Compound; Space group; Theory; Remark; Formation enthalpy [eV atom⁻¹]; observed
Ba4Mg3Al; P4/mmm; r²SCAN+SOC; -; -0.1; -
SrCoInF7; C2/c; PBE+U; -; -3.1; -
Cd4ZnHgTe6; P1; SevenNet-0+D3(BJ) (machine-learned potential); -; -0.3; -
TePCl; P3m1; RPA@r²SCAN; -; -0.1; -
Ag2AlO4; I41/a; MACE-MPA-0 (machine-learned potential); -; -1.0; -
Co7Ga3; C2/m; MACE-MPA-0 (machine-learned potential); -; -0.1; -
KTlHg2Sb2; P-3m1; MACE-MPA-0+D3(BJ) (machine-learned potential); -; -0.2; -
Mo2C; P-31m; LDA; doubtful: it includes the strain energy of another functional's geometry; -0.2; Mo2C (phase not stated): formation enthalpy -10.9 kcal/mol (298 K)
SrGeS3; Pm-3m; HSE06; -; -0.8; -
Sc2Nb2O7; Fd-3m; MACE-MPA-0 (machine-learned potential); -; -3.0; -
Ta4V5; I4/mmm; r²SCAN+D3(BJ); doubtful: it includes the strain energy of another functional's geometry; 0.0; -
InAl4N2P3; I-4m2; rev-vdW-DF2; doubtful: it includes the strain energy of another functional's geometry; -0.6; -